Simulation summary

crystal	symmetry	case	method	remark	shortest Co–O bond length, q = +2 [angstrom]	displacement of Co from the lattice site in charge state +2 [angstrom]	shortest Co–O bond length, q = +1 [angstrom]	displacement of Co from the lattice site in charge state +1 [angstrom]	shortest Co–O bond length, q = 0 [angstrom]	displacement of Co from the lattice site in charge state 0 [angstrom]
Zn2SnO4	P4122	Co on Zn's site, on the 4a site with 6 O neighbours at a mean 2.13 Å	DFT-HSE06	this charge state isn't settled	1.88	0.11	1.93	0.12	2.07	0.05